baddeleyite-type hafnium dioxide, H interstitial paired with C incorporated on the O sublattice, on the O site with 3 Hf neighbours at a mean 2.08 Å, net spin 0 μB at charge +1 and 1 μB at charge 0 | HISS (remark: it has rearranged away from the named sites; a lower electronic state was found; one charge is never the lowest (negative U); the carrier changes its orbital on the way; one vibration describes it poorly; from an extrapolated curve; such barriers missed their lab check, and real ones can be far lower) | classical electron capture barrier at charge +1 from the configuration coordinate diagram: 0.18 eV | Marcus-theory energy barrier to electron capture, initial charge +1: 0.01 eV